DFT results

Task: estimate the ωB97X-D3(BJ) result for the transition state for the gas-phase ligand-exchange reaction MoI4 + BCl3 → MoClI3 + BCl2I (step 2 of 2 on the triplet surface).
Answer: imag. freq. (abs. value) 145 cm-1, Hirshfeld partial charge summed over the first reactant's atoms 0.11 e and net spin population (α − β) on the first reactant moiety 1.94

Q: What does HSE06 give for Ga on In's site next to N on O's site in bixbyite In2O3 (Ia-3) (charge +3, spin 1, on the In site with 6 O at a mean 2.19 Å, about C1 symmetry, nucleus: In with 5 O at 2.09 to 2.17 Å, 2.87 Å from the atom with the most spin) (remark: the ground state is unsure; the isotropic part lacks core polarization)?
A: The A_iso(¹¹⁵In) is -19.2 MHz and the ¹¹⁵In dipolar hyperfine coupling T (A∥ = A_iso + 2T) is 2.44 MHz.